Computed values

Formula, Symmetry, Case, Method, Remark, Result
Co7Pt, P-6m2, -, DFT-PBEsol, -, electrical resistivity due to phonon scattering at 300 K along the least resistive direction 3.78 μΩ-cm; average phonon-limited current spin polarization 89 %; magnitude of the mean spin polarization P of the phonon-limited conductivity 89 %; maximum current spin polarization in any direction (electron–phonon scattering only) 94 %
KHTe, Pbca, (302) surface plane, r2SCAN+rVV10, -, E_surf 0.21 J m⁻²
Nb9O8N, P4/mmm, -, DFT (r2SCAN), -, magnetization M 0.00 μB per atom
Os4Pr3Ge13, Pm-3n, -, DFT (r2SCAN), -, bulk elastic modulus 123 GPa
PbSn2TeSe2, Pnma, temperature: 300, r2SCAN+rVV10, -, c-axis lattice thermal conductivity at 300 K from the Boltzmann transport equation with r2SCAN 0.67 W/m·K
Cu3AgO2, I4_132, temperature: 300, Boltzmann equation in r2SCAN+U, -, "directionally averaged κL at 300 K (BTE, r2SCAN+U) 1.54 W/m·K; lattice thermal conductivity along the least conductive direction at 300 K (BTE, r2SCAN+U) 1.54 W/m·K; lattice thermal conductivity anisotropy κ_max/κ_min at 300 K (r2SCAN+U, BTE) 1.00; average frequency-normalised phonon broadening at 300 K from r2SCAN+U Boltzmann transport calculations 5.40 %; wave-like tunneling fraction of the lattice thermal conductivity at 300 K from the Boltzmann transport equation with r2SCAN+U 26.19 %"
BiP2O6, Ccce, -, r2SCAN+rVV10, -, calculated density 4.35 g/cc; formation energy with respect to competing phases 68 meV per atom; cohesive energy 5.04 eV per atom
In2TeO6, P312, -, hybrid DFT (HSE06), -, volume 12.3 Å^3/atom
O3-VNaO2, -, temperature: 300, Boltzmann equation in r2SCAN+U, -, "mean phonon Γ/ω (r2SCAN+U, 300 K) 2.0 %; wave-like tunneling fraction of the lattice thermal conductivity at 300 K from the Boltzmann transport equation with r2SCAN+U 2.23 %"
SnSr10CsSb9, Iba2, temperature: 300, "Boltzmann equation in PET-MAD, on a structure that the potential relaxed and DFT didn't", -, "average lattice thermal conductivity at 300 K from the Boltzmann transport equation with a machine-learned potential 0.32 W/m·K; κph at 300 K along the most thermally conductive direction, from the BTE using a machine learning potential (MLP) 0.34 W/m·K; smallest principal value of the MLIP-based BTE lattice thermal conductivity tensor at 300 K 0.28 W/m·K; ratio of largest to smallest principal lattice thermal conductivity at 300 K from the phonon Boltzmann equation with a machine-learnt potential 1.21; Tr(κL)/3 of the isotope-pure crystal at 300 K from the phonon Boltzmann equation with an ML interatomic potential 0.32 W/m·K; average phonon linewidth-to-frequency ratio at 300 K from the Boltzmann transport equation with a machine-learned interatomic potential 5.67 %"
AlCd4LiAs4, P-42m, -, DFT (r2SCAN), -, calculated density 5.58 g/cc; formation energy with respect to competing phases 125 meV per atom; cohesive energy 2.36 eV per atom; density of states at the Fermi level 0.11 per eV per atom
Cu21OTe16, P1, -, DFT (r2SCAN), -, magnetization M 0.00 μB per atom
Sn2PbPoTe2, Pnma, -, hybrid DFT (HSE06), -, "electron complexity factor (HSE06) 5.6; me* (HSE06, lightest direction) 0.08 mₑ; me* (HSE06, heaviest direction) 1.06 mₑ; minimum vertical separation between the two lowest conduction bands near the CBM (HSE06) 0.08 eV; assured electron complexity factor (HSE06) 5.6; assured DOS mass md* for electrons from HSE06 0.63 mₑ"
IrRhCo4, P4/mmm, -, DFT (r2SCAN), -, magnetization M 1.70 μB per atom
In3O4, Fd-3m, -, PBEsol with the coupling to phonons, -, Sommerfeld coefficient 9.35 mJ/(mol K²)
TiTlS2, P6_3/mmc, -, DFT (r2SCAN), -, calculated density 5.77 g/cc; formation energy with respect to competing phases 27 meV per atom; cohesive energy 4.35 eV per atom; density of states at the Fermi level 0.57 per eV per atom
MnY2O5, C2/m, temperature: 300, Boltzmann equation in r2SCAN, without scattering by spins, "κl,avg (300 K, phonon BTE, r2SCAN) 16.29 W/m·K; lattice thermal conductivity along the least conductive direction at 300 K (r2SCAN) 12.3 W/m·K; κL anisotropy (max/min) at 300 K from the r²SCAN phonon BTE 1.51"
Rb4Hf4Ge3O16, R3m, -, r2SCANh, -, E_f -2.73 eV per atom
AlHF2, Cc, -, DFT (r2SCAN), -, magnetization M 0.00 μB per atom
Sn2Ti3O8, R-3m, -, DFT (r2SCAN), -, magnetization M 0.00 μB per atom
MgCu7Ge8O24, P2/m, -, DFT (r2SCAN), -, magnetization M 0.00 μB per atom
BaMg2N2, P-3m1, -, hybrid DFT (HSE06), -, magnetization M 0.00 μB per atom
Ir3ZnGa4, P-4n2, (113) surface, DFT (r2SCAN), -, E_surf 1.58 J m⁻²
VCoSi, Pnma, -, hybrid DFT (HSE06), -, calculated band-gap energy 0.00 eV
Ga3NiCa, Pm-3m, -, DFT (r2SCAN), -, volume 19.0 Å^3/atom
MgNi3O7, R-3c, -, DFT (r2SCAN), -, volume 10.3 Å^3/atom
TaCsS3, P6_3/mmc, (30-31) surface plane, r2SCAN+rVV10, -, E_surf 0.24 J m⁻²
PrH2, Fm-3m, -, DFT-PBEsol, -, "Eg (PBEsol, f bands excluded, Hubbard-I valence) 0.0 eV"
Ti3Po2O10, P1, -, DFT (r2SCAN), -, bulk elastic modulus 85 GPa
GaZn3Mg6, P6_3mc, -, revTPSS, -, volume 19.1 Å^3/atom
Ga3Tb, P6_3/mmc, (10-10) surface plane, DFT (r2SCAN), -, work function φ 3.27 eV
SnTiO3, R-3, -, hybrid DFT (HSE06), -, E_f -2.42 eV per atom